Calculated properties

Within DFT (r2SCAN), Th2Co2In in P4/mbm is found to have a bulk modulus of 106 GPa.

Within DFT (r2SCAN), MoMn4C2 in C2/c is found to have a bulk modulus of 146 GPa.

Mn4ZnGa3 in C2 was studied in DFT (r2SCAN), where its bulk modulus equals 70 GPa.

olivine Mg2SiO4 was studied in DFT (r2SCAN), where its bulk modulus equals 132 GPa. As measured, it has a bulk modulus of 128 GPa (forsterite, adiabatic).